DFT results

anatase TiO2 with 1 Gd for Ti and 1 F for O in 8 formula units (lowest arrangement found, stress-free, space group Cm, the ideal anatase cell's axes a ≤ b, single domain at 0 K and fixed strain) was studied in DFT (LDA) (remark: the same calculation in r2SCAN+rVV10 missed its lab check; the cell is polar, so this may be a frozen ferroelectric's response), where its large-signal permittivity along b over ±1 MV/cm equals 75.1, its b-axis polarisation at 1 MV/cm relative to zero field equals 6.56 μC/cm² and its b-axis energy storage density (ESD) at 1 MV/cm equals 3.13 J/cm³.

perovskite PrAlO3 (stress-free, space group R-3c, pseudocubic axes a ≤ b ≤ c, single domain at 0 K and fixed strain) was studied in DFT (PBEsol) (remark: not checked against measurements), where its ε_r along c between E = −1 and +1 MV/cm equals 24.4, its field-induced polarization at 1 MV/cm along the c axis equals 2.07 μC/cm² and its stored energy density ∫E dP from 0 to 1 MV/cm along c equals 1.04 J/cm³.

Within r²SCAN+rVV10 with PBEsol's Born charges and ε∞, a (001)-oriented TiO₂/SnO₂ superlattice in the rutile structure (1 and 1 cation planes in turn, stress-free, space group Cmm2, the ideal rutile cell's axes a ≤ b, single domain at 0 K and fixed strain) (remark: this method missed its lab check; seems to include a switch that may be irreversible; the cell is polar, so this may be a frozen ferroelectric's response; undoped rutile TiO2 comes out much too soft) is found to have an out-of-plane ε_r between E = ±1 MV/cm of 268, a polarization induced by 1 MV/cm (normal to the layers, in the stiffer sense) of 4.36 μC/cm², an energy density stored at 1 MV/cm (normal to the layers, in the stiffer sense) of 2.07 J/cm³, a polarization induced by 1 MV/cm (normal to the layers, in the softer sense) of 42.93 μC/cm² and an energy density stored at 1 MV/cm (normal to the layers, in the softer sense) of 2.13 J/cm³.

Within r²SCAN+rVV10 with PBEsol's Born charges and ε∞, rutile-phase TiO₂ containing 1 Mg in place of Ti and 1 vacant O site per 8 formula units (energetically most favorable arrangement found, (110) epilayer strained to match IrO₂, Cm space group, axes of the rutile parent cell with a ≤ b, single-domain fixed-cell response at 0 K) (remark: this method missed its lab check; functionals disagree on whether it's polar; for one orientation of the dopants; the cell is polar, so this may be a frozen ferroelectric's response; undoped rutile TiO2 comes out much too soft) is found to have an effective out-of-plane k value over ±1 MV/cm of 75.6, a change in out-of-plane polarization from 0 to 1 MV/cm, for the stiffer sign of the field of 6.38 μC/cm² and an energy stored per unit volume at a through-thickness field of 1 MV/cm of the stiffer polarity of 3.14 J/cm³.